Computed values

| Formula | Symmetry | Functional | Result |
|---|---|---|---|
| plutonium disulfide | P4/nmm | r2SCAN | interband imaginary permittivity ε″ at 0.5 eV 20; interband imaginary permittivity ε″ at 0.75 eV 14; interband imaginary permittivity ε″ at 1 eV 12; interband imaginary permittivity ε″ at 1.25 eV 9.9; interband imaginary permittivity ε″ at 1.5 eV 9.6; interband imaginary permittivity ε″ at 2 eV 5.3 |
| BiTeO₄ | C2/c | r2SCAN | wavelength of the reflectance dip 730 nm; minimum reflectance of the dip 8 % |
| silver gold gallium telluride (AgAu₂GaTe₄) | I4̄2m | r2SCAN+rVV10 | CIE 1976 lightness 50; a* value -7; b* (CIELAB color) -9; C* 11 |
| ZrAsS | Immm | r2SCAN | worst-axis ρ_0λ 181 ×10⁻¹⁶ Ω m² |